DFT results

We ran r2SCAN+U on Cs2RbCu2F7 (space group I4/mmm) and found that its NN Cu–F separation is 1.89 Å, its NN Rb–F separation is 2.88 Å and its NN Cs–F separation is 2.97 Å.

We ran r2SCAN meta-GGA on Al₃GaPt₄Ca₂ (space group P4̄m2, tetragonal) (remark: elastically unstable) and found that its elastic modulus c11 is 126 GPa, its elastic modulus c12 is 80.5 GPa, its elastic modulus c13 is 117 GPa, its elastic modulus c33 is 145 GPa, its elastic modulus c44 is 34.1 GPa and its elastic modulus c66 is -17.3 GPa.

When C₈H₁₀FNO₄ (space group C2, monoclinic) is calculated with r2SCAN + spin-orbit coupling, the band gap E_g including spin-orbit coupling (r2SCAN) is 4.92 eV.

When Rb2Na4Be2O5 (space group P42/mnm) is calculated with r2SCAN meta-GGA, the n-type DOS effective mass is 0.42 m_0, the conduction-band effective DOS at 300 K is 6.9e+18 cm^-3, the energy distance from the lowest conduction band to the next is 1.31 eV, the hole effective mass m_p* is 16 m_0, the m*_DOS,h is 14 m_0 and the effective density of states in the valence band at 300 K is 1.3e+21 cm^-3.

When Fe₂TlNaI₈ (space group C2/m, monoclinic) is calculated with r2SCAN+U+rVV10, the splitting between the top valence band and the next same-spin band is 0.03 eV.

We ran r2SCAN meta-GGA on BiAg₅Ba₆ (space group Immm, orthorhombic) and found that its average volume per atom is 35.3 Å³ per atom.

When In₃CuSc₂ (space group Pmm2, orthorhombic) is calculated with r2SCAN meta-GGA, the bulk modulus (K) is 76.3 GPa.

When RbScAs2O7 (space group P21/c) is calculated with r2SCAN meta-GGA, the electric field gradient (EFG) V_zz at rubidium nuclei is -2.39 ×10²¹ V/m², the electric field gradient asymmetry η at the rubidium nucleus is 0.68, the Rb quadrupolar coupling constant C_Q (absolute value) is 7.71 MHz, the highest NQR transition frequency for Rb is 4.14 MHz, the electric field gradient (EFG) V_zz at scandium nuclei is 1.18 ×10²¹ V/m² and the electric field gradient asymmetry η at the scandium nucleus is 0.15.

When SnNaRbF₆ (space group Pbcn, orthorhombic) is calculated with r2SCAN meta-GGA, the fluorine 2p occupation number per atom is 5.7 and the occupied F 2p band centre relative to the VBM is -1.00 eV.

When Ga₃Pt₂Pd₅ (space group C2/m, monoclinic) is calculated with r2SCAN meta-GGA, the average interband ε₂ between 800 and 2500 nm is 47.

We ran r2SCAN+U on CaTiWP₃O₁₂ (space group Cc, monoclinic) and found that its oxygen 2p occupation number per atom is 5.1 and its occupied O 2p band centre relative to the VBM is -5.53 eV.

When AlGa₃P₄ (space group I4̄2m, tetragonal) is calculated with r2SCAN shifted to the HSE06 gap, the theoretical absorption edge offset above E_g is 0.92 eV, the absorption threshold for vertical transitions at α = 10 μm⁻¹ is 3.57 eV, the direct contribution to the absorption coefficient at 589 nm is 0.00 per μm and the η_max of an ideal 0.5 μm thick solar cell (direct transitions only) is 6.0 %.

We ran r2SCAN meta-GGA on Ir₇Sc₃P₄ (space group C2/m, monoclinic) and found that its average Bader volume per Sc atom is 9.9 Å3, its average Bader volume per Ir atom is 17.9 Å3 and its average Bader volume per P atom is 13.3 Å3.

When Sr₆P₂NBr₃ (space group C2/m, monoclinic) is calculated with r2SCAN+rVV10, the hole effective mass along the b axis is 2.7 m_0, the m_h at 3° to [100] is 2.8 m_0 and the m_h* (3° from c*) is 37 m_0.

We ran r2SCAN meta-GGA on alpha-cristobalite silicon(IV) oxide (space group P4₁2₁2, tetragonal) and found that its silicon 3p occupation number per atom is 0.9, its occupied Si 3p band centre relative to the VBM is -4.64 eV, its oxygen 2p occupation number per atom is 5.2 and its occupied O 2p band centre relative to the VBM is -2.76 eV.

When ZnAuMg₃ (space group Imma, orthorhombic) is calculated with r2SCAN meta-GGA, the average partial charge on magnesium by Bader partitioning is 1.48 e, the average partial charge on gold by Bader partitioning is -2.59 e and the average partial charge on zinc by Bader partitioning is -1.84 e.

We ran r2SCAN meta-GGA on Au₂Sc₆ON (space group Fm3̄m, cubic) and found that its nitrogen 2p occupation number per atom is 4.2 and its centre of gravity of the occupied N 2p states with respect to the Fermi energy is -4.42 eV.

We ran r2SCAN+rVV10 on PtCs₄P₂ (space group R3̄m, rhombohedral) and found that its max. atomic-sphere spin moment m_s is 0.46 μ_B.

We ran r2SCAN meta-GGA on Pt5Cu2Sn (space group Pbam) and found that its theoretical band gap is 0.00 eV.

When CeHIBr (space group P3̄m1, trigonal) is calculated with r2SCAN+rVV10, the I quadrupolar coupling constant C_Q (absolute value) is 119 MHz, the highest NQR transition frequency for I is 35.7 MHz, the electric field gradient (EFG) V_zz at bromine nuclei is 1.81 ×10²¹ V/m², the electric field gradient asymmetry η at the bromine nucleus is 0.20, the Br quadrupolar coupling constant C_Q (absolute value) is 13.5 MHz and the highest NQR transition frequency for Br is 6.81 MHz.

We ran r2SCAN + spin-orbit coupling on Mn5Ru3 (space group Cmmm) and found that its MAE/V is 1.57 MJ/m³, its MAE is 0.21 meV per magnetic atom, its magnetic anisotropy field H_K is 11 T, its dimensionless magnetic hardness (κ) is 3.87, its theoretical maximum energy product is 26 kJ/m³ and its spin magnetization μ₀M is 0.36 T.

We ran r2SCAN meta-GGA on Ga₂BaB₂O₇ (space group Cmcm, orthorhombic) and found that its n-type DOS effective mass is 0.44 m_0, its conduction-band effective DOS at 300 K is 7.4e+18 cm^-3, its energy distance from the lowest conduction band to the next is 1.96 eV, its hole effective mass m_p* is 4.5 m_0, its m*_DOS,h is 9.6 m_0 and its effective density of states in the valence band at 300 K is 7.5e+20 cm^-3.

We ran r2SCAN meta-GGA on L12 In₃Th and found that its Th 6d PDOS at E_F (states/eV/Th atom) is 0.52, its Th 5f PDOS at E_F (states/eV/Th atom) is 0.49, its In 5s PDOS at E_F (states/eV/In atom) is 0.097 and its In 5p PDOS at E_F (states/eV/In atom) is 0.30.

We ran r2SCAN meta-GGA on NbTiLaO₆ (space group Pna2₁, orthorhombic) and found that its ΔH_f is -3.40 eV atom⁻¹.